DFT results

r2SCAN+rVV10//rev-vdW-DF2 gives cyclo[CCCCHCH] on Ru(101̄5) + 8.9 O/nm² (surface cell area 1.35 nm²) (remark: the same calculation in rev-vdW-DF2 missed its lab check on clean surfaces; the layer rearranges into a higher form than its reference, and a lower one may exist; the search may have missed a lower arrangement of the layer) a formation energy (against CH4(g) and H2(g)) of 7.63 eV and a change in adsorption energy from the clean surface (positive if weaker) of 1.60 eV.